Simulation summary

compound & system & theory & remark & result \\
\hline
N2 adsorbed on Al-terminated θ-CuAl2(001) & - & rev-vdW-DF2 & this method missed its lab check on binding energies; the surface itself rearranges & harmonic free energy of adsorption at 10 Pa (200 °C) 0.75 eV; harmonic free energy of adsorption at 10 Pa (300 °C) 1.00 eV; harmonic free energy of adsorption at 10 Pa (400 °C) 1.25 eV \\
bare NiAl(110) & surface Al atom (bonded to 6 Ni and 4 Al, and to As of the adsorbate; level with the adsorbate-free surface's top heavy atom; one of 2 alike) beside reacted AsH3 (split into AsH (on Al and Ni) and 2 × H (on Ni)), coverage 1.08 per nm² & r2SCAN ΔSCF on r2SCAN+rVV10 geometries & its lab check passed, but had no case like this; other products may be lower & core-level Al 2p3/2 binding-energy shift (relative to the substrate's own line) 0.26 eV; initial-state part of the Al 2p3/2 shift (relative to the substrate's own line) 0.41 eV; final-state (screening) part of the Al 2p3/2 shift (relative to the substrate's own line) -0.15 eV \\
monoclinic HfO2(001) on amorphous SiO2 & O atom (bonded to 1 H at 0.97 Å and 2 Hf at 2.06 to 2.17 Å; bonded to the added H; 0.5 Å into the monoclinic HfO2 from the interface) at an O vacancy with added 2 H (charge +4; 0.9 Å into the amorphous SiO2 from the interface) in a stack & PBEsol ΔSCF on HSE06 geometries & atoms' shifts narrowly missed their lab check; one small model of the interface; includes a wider rearrangement of the stack; atoms move off their sites; the passivant doesn't stay bonded at the defect; the defect has rebonded away from its first site & core-level O 1s binding-energy shift (relative to the mean line inside the monoclinic HfO2 without the defect) 2.64 eV; initial-state part of the O 1s shift (relative to the mean line inside the monoclinic HfO2 without the defect) 1.71 eV; final-state (screening) part of the O 1s shift (relative to the mean line inside the monoclinic HfO2 without the defect) 0.93 eV \\
the gas-phase oxidative addition RhCl(PF3)2 + CH4 → RhH(CH3)Cl(PF3)2 & - & PW6B95-D3(BJ)//ωB97X-D3(BJ) & the same calculation in ωB97M-V missed its lab check on transition metals' reaction enthalpies & reaction enthalpy at 298 K 52.4 kJ/mol \\